First-principles data

[LDA] CdZn3SeTe3 (R3m) (remark: doubtful: it includes the strain energy of another functional's geometry): enthalpy of formation = -0.40 eV/atom
[vdW-DF3-opt1] NaIrS2 (R-3m): enthalpy of formation = -0.82 eV/atom
[PET-MAD-S 1.6 (machine-learned potential)] Au2ZnGeTe4 (I-42m): enthalpy of formation = -0.14 eV/atom
[r2SCAN+rVV10] TiMn2O6 (P-31m) (remark: not the ground state): enthalpy of formation = -2.50 eV/atom
[r²SCAN] Mo6GaSb (Pm-3): enthalpy of formation = -0.05 eV/atom
[HSE06] Ba2NbSnO6 (Fm-3m) (remark: doubtful: it includes the strain energy of another functional's geometry): enthalpy of formation = -2.56 eV/atom
[SevenNet-0 (machine-learned potential)] NbW2CN2 (Cm): enthalpy of formation = -0.36 eV/atom
[PET-OMat-S (machine-learned potential)] Na3LaAc2Te6 (C2/m): enthalpy of formation = -1.41 eV/atom
[vdW-DF3-opt1] RbK2P (Fm-3m): enthalpy of formation = -0.29 eV/atom
[r²SCAN] PbZn4SeTe4 (I4/mmm): enthalpy of formation = -0.28 eV/atom
[WC] CaY2InS (P4/mmm): enthalpy of formation = -1.04 eV/atom
[rVV10] TiP2O6F2 (P-3m1): enthalpy of formation = -2.65 eV/atom